According to HSE06 hybrid DFT, C substituting for Si at the Σ3 (111)[1-10] symmetric tilt grain boundary in diamond-cubic Si (charge 0, one solute atom per 1.16 nm²) (remark: not checked against measurements) has a min E_seg vs. substitutional solute in bulk Si (E_seg < 0: segregation favored) of 0.17 eV.